Calculated properties

amorphous Al2O3 with 7.2 F per nm², surface Al atom (bonded to F and 4 O, and to Cl of the adsorbate; 1.9 Å below the adsorbate-free surface's top heavy atom) beside intact adsorbed Cl2, coverage 0.90 per nm² by r2SCAN on r2SCAN+rVV10 geometries (remark: one small patch, and a learned potential made the glass; the surface is metastable, as it has a lower form) -> Al Bader charge (ground state) 2.52 e, final-state Bader charge of Al, including the core-hole charge 2.92 e
bare Ta(110) surface, Al atom (in C5H12AlO; bonded to O and 2 C, and to 2 Ta of the surface) of reacted AlMe2(OiPr) (split into C5H12AlO (on Ta) and H (on Ta)), at a coverage of 0.81/nm² by r2SCAN on r2SCAN+rVV10 geometries (remark: other products may be lower) -> Al Bader charge (ground state) 1.62 e, final-state Bader charge of Al, including the core-hole charge 1.17 e, Bader electron gain ΔN of the adsorbate in response to core ionization (overestimates the transferred charge) 1.12
α-quartz GeO2 [P3121], Al on Ge's site next to a vacancy of O, charge +1, atom: Al with 4 O at 1.70 to 1.97 Å, part of the defect by r2SCAN meta-GGA -> net Bader charge on Al in the ground state 2.50 e
wurtzite GaN [P6_3mc], Al-for-Ga substitution neighboring a Be-for-Ga substitution, charge -1, atom: Al with 4 N at 1.88 to 1.93 Å, part of the defect by r2SCAN meta-GGA -> net Bader charge on Al in the ground state 2.41 e
CuAl2 [I4/mcm], C16-structured by r2SCAN meta-GGA -> Bader charge of Al on the site beside 4 Cu and 7 Al 1.03 e, Bader charge of Cu on the site with 2 Cu and 8 Al neighbors -2.07 e
ordered Hf0.5Zr0.5O2 [Pc], Al-for-Hf substitution neighboring an Y-for-Zr substitution, polar orthorhombic phase, Hf and Zr in alternate (001) planes, charge -2, atom: Al with 6 O at 1.86 to 2.11 Å, part of the defect by r2SCAN meta-GGA -> net Bader charge on Al in the ground state 2.52 e
amorphous Si2N2O with 1.7 NH2, 3.4 OH and 3.4 NH per nm², Al atom (bonded to 2 C and Cl, and to O of the surface) of intact adsorbed AlMe2Cl, coverage 0.85 per nm² by r2SCAN on r2SCAN+rVV10 geometries (remark: one small patch, and a learned potential made the glass; the surface is metastable, as it has a lower form) -> Al Bader charge (ground state) 2.34 e, final-state Bader charge of Al, including the core-hole charge 2.48 e, Bader electron gain ΔN of the adsorbate in response to core ionization (overestimates the transferred charge) 0.15
anatase TiO2 [I4_1/amd], Al-for-Ti substitution neighboring an Y-for-Ti substitution, charge 0, atom: Al with 6 O at 1.80 to 2.02 Å, part of the defect by r2SCAN meta-GGA -> net Bader charge on Al in the ground state 2.52 e
ZrAl3 [I4/mmm], Al3Zr-type structure by r2SCAN meta-GGA -> q_Bader(Al), site coordinated by 8 Al + 4 Zr, lower of its 2 distinct values -0.33 e, q_Bader(Al), site coordinated by 8 Al + 4 Zr, higher of its 2 distinct values -0.23 e, net Bader charge of Zr on the site with 12 Al nearest neighbors 0.81 e, Bader charge of Al on the site beside 4 Zr and 8 Al -0.26 e
wurtzite AlN, Ga-for-Al substitution neighboring the N vacancy, charge state +3 by r2SCAN meta-GGA -> avg. Bader charge (2 Al sites, 3.8 Å from defect center) 2.41 e, avg. Bader charge (2 N sites, 3.8 Å from defect center) -2.41 e, Bader effective charge of an individual N atom at a distance of 5.3 Å from the defect center -2.45 e
low-quartz SiO2(0001), bare, siloxane-terminated, Al atom (bonded to O and 2 C, and to O of the surface) of intact adsorbed AlMe2(OiPr), at a coverage of 0.70/nm² by r2SCAN on r2SCAN+rVV10 geometries -> Al Bader charge (ground state) 2.34 e, final-state Bader charge of Al, including the core-hole charge 2.52 e, Bader electron gain ΔN of the adsorbate in response to core ionization (overestimates the transferred charge) 0.14
bare Al(111) surface, surface Al atom (bonded to 6 Al, and to Cl of the adsorbate; 0.3 Å above the adsorbate-free surface's top heavy atom) beside the adsorbed product of the step TaCl5 → TaCl4* + Cl*, at a coverage of 0.91/nm² by r2SCAN on r2SCAN+rVV10 geometries (remark: the product may have lower forms) -> Al Bader charge (ground state) 0.84 e, final-state Bader charge of Al, including the core-hole charge -0.40 e